Computed values

Compound; Space group; System; Theory; Remark; Result
famatinite (Cu3SbS4); -; Si(Sb) center, 1 in every 4 substituted; DFT-PBEsol; -; density of states within about 0.4 eV of the Fermi level 0.298 states/eV per atom
ScCu3In2O6; C2/m, no. 12; (010) surface plane, 9.8 Å thick film; DFT (LDA); doubtful: it includes the strain energy of another functional's geometry; surface energy 1.10 J/m2